Computed values

| compound | symmetry | system | theory | result |
|---|---|---|---|---|
| ScZrSn | I4mm | - | PET-OMat-S (machine-learned potential) | lowest zone-centre optic mode frequency (negative when imaginary) 145.7 cm^-1 |
| Ta4NiIr7 | C2/m | -1% equibiaxial strain in (001) | PET-OMat-S (machine-learned potential) | lowest zone-centre optic mode frequency (negative when imaginary) 58.31 cm^-1 |
| In2Se | P-3m1 | -1.5% equibiaxial strain in (11-20) | DFT-PBEsol | density of states within about 0.2 eV of the Fermi energy 0.314 states/eV per atom; mean carrier speed at the Fermi energy 9.112 10⁵ m/s; E(ε) − E(0) 2.930 meV per atom; average in-plane normal stress (+ tensile, − compressive) -1.208 GPa |
| ordered ScGa0.5Al1.5 | R-3m | - | DFT (LDA) | density of states within about 0.2 eV of the Fermi energy 0.589 states/eV per atom |
| Sr2OPo | P4/nmm | - | RS-DDH | computed smallest direct gap 2.959 eV |
| BaPdInAl | R3m | - | hybrid DFT (HSE06) | density of states within about 0.2 eV of the Fermi energy 0.734 states/eV per atom; mean carrier speed at the Fermi energy 4.383 10⁵ m/s; shear modulus (VRH average) 20.58 GPa; VRH Young's modulus 53.97 GPa; c11 98.37 GPa; c12 35.23 GPa |
| L12 NiAu3 | - | - | hybrid DFT (HSE06) | computed energy band gap 0.00 eV |
| Li2Ba2SbBi | P-6m2 | - | DFT-PBEsol | θ_D from elastic constants 218.9 K |